Calculated properties

formula, system, method, remark, "log10(reaction probability per collision from the gas) at 300 °C, site blocking by the layer ignored"
reaction Rh(EtCp)(cod)* → Rh(cyclo[CH2CH2CHCHCH2CHCHCH])(EtCp)* + H* on Rh(211) precovered with 7.9 NH per nm², "1.78 nm² cell, cod: 1,5-cyclooctadiene", harmonic transition-state theory on optB88-vdW//rev-vdW-DF2, "the same calculation in rev-vdW-DF2 missed its lab check on clean surfaces' barriers; any barrier to entering the layer is left out; may be too fast, as any rise to the separated fragments isn't counted", -4.2